Computed values

## GaSb (F4̄3m), primary Ga recoil, 6.91 eV transferred to an atom coordinated to 4 Sb, single event, 144 atoms per cell, 0 K, initial momentum along [0.34 0.92 -1], 49° off the direction to a bonded atom, Ga lying 4.2 Å downrange at a lateral offset of 1.1 Å
r2SCAN molecular dynamics results
PKA displacement at t = 58.66 fs: 2.07 angstrom
PKA displacement at t = 88.26 fs: 2.81 angstrom
PKA displacement at t = 130.11 fs: 3.53 angstrom
PKA displacement at t = 197.61 fs: 3.99 angstrom
PKA displacement at t = 295.11 fs: 4.37 angstrom
PKA displacement at t = 437.61 fs: 5.47 angstrom